Task: estimate the r2SCAN+rVV10 result for HfCu2Tl2O4 (#12).
Answer: enthalpy of formation -1.64 eV/atom

Q: What does PBE give for Rh3O5F (Pmn21)?
A: The atomic volume is 10.9 Å³/atom.

Task: estimate the r2SCAN result for Tl6GeO8As (#143).
Answer: enthalpy of formation -1.13 eV/atom

Q: What does HSE06 give for ordered TiSe0.5S2.5 (#6)?
A: The enthalpy of formation is -1.07 eV/atom.

Task: estimate the r2SCAN+U+rVV10 result for FeOHCl (#36).
Answer: total magnetic moment per atom 0.00 μB/atom

Task: estimate the r2SCAN result for Re2NaON3 (#6).
Answer: shear elastic modulus 71 GPa and modulus of elasticity in tension 181 GPa

Task: estimate the r2SCAN result for FeCrNaP2 (#129).
Answer: maximum atomic magnetic moment μ_max 2.60 μB, net magnetization 0.00 T, abs((N_↑ − N_↓)/(N_↑ + N_↓)) at EF 0.0 % and energy of the lowest non-ferromagnetic order relative to the ferromagnetic state -98 meV per magnetic atom

Task: estimate the r2SCAN result for Cr2O2(CO3) (C2/c).
Answer: total magnetic moment per atom 0.00 μB/atom

Q: What does r2SCAN give for Ni4Co9Ca6Sb (#140)?
A: The maximum atomic magnetic moment μ_max is 1.95 μB, the net magnetization is 0.56 T, the abs((N_↑ − N_↓)/(N_↑ + N_↓)) at EF is 57 % and the energy of the lowest non-ferromagnetic order relative to the ferromagnetic state is 11 meV per magnetic atom.

Task: estimate the r2SCAN result for SrSc2F8 (C2/m).
Answer: total magnetic moment per atom 0.00 μB/atom

Q: What does PBE give for In2Eu (#164)?
A: The crystallographic density Dx is 7.41 g/cc, the energy above the convex hull of competing phases is 30 meV/atom, the cohesive energy is 2.66 eV/atom and the density of states at the Fermi level is 0.63 per eV per atom.

Task: estimate the r2SCAN result for IrCo2Mn2Sb (#164).
Answer: total magnetic moment per atom 1.67 μB/atom

Task: estimate the r2SCAN+D4 result for Bi2Li7S3Br7 (#156).
Answer: total magnetic moment per atom 0.00 μB/atom

Task: estimate the r2SCAN+rVV10 result for CsBaGaBi2 (Ima2).
Answer: bulk modulus K 22 GPa

Q: What does r2SCAN+U give for Cs2BiCrF6 (I4/mmm)?
A: The total magnetic moment per atom is 0.00 μB/atom.

Task: estimate the r2SCAN, from the elastic constants result for ordered Cs0.5Na0.5Sn (#14).
Answer: polycrystalline longitudinal sound velocity 2.40 km/s, S-wave velocity VS of the polycrystalline aggregate 1.33 km/s and Debye characteristic temperature from elastic data 129 K

Q: What does HSE06 give for AlPdZrLi (#216)?
A: The calculated VBM–CBM gap is 1.10 eV.

Task: estimate the HSE06 result for Cr4Na3O8 (#166).
Answer: HSE06 band gap 1.15 eV

Task: estimate the PBE result for Rh5Ta3B2 (#127).
Answer: atomic volume 13.6 Å³/atom

Q: What does r2SCAN+rVV10 give for Cu4IBr3 (P-43m)?
A: The atomic volume is 23.3 Å³/atom.

Task: estimate the r2SCAN+rVV10 result for calcium-intercalated graphite (CaC6).
Answer: atomic volume 10.3 Å³/atom

Task: estimate the PBE result for Li2Mg8Sn5 (Imm2).
Answer: crystallographic density Dx 3.42 g/cc, energy above the convex hull of competing phases 32 meV/atom, cohesive energy 2.27 eV/atom and density of states at the Fermi level 0.37 per eV per atom

Task: estimate the r2SCAN result for ordered MnSb0.5As0.5 (#187).
Answer: atomic volume 19.6 Å³/atom

Q: What does PBE give for MnTe2O6 (#14)?
A: The crystallographic density Dx is 4.87 g/cc, the energy above the convex hull of competing phases is -13 meV/atom and the cohesive energy is 4.28 eV/atom.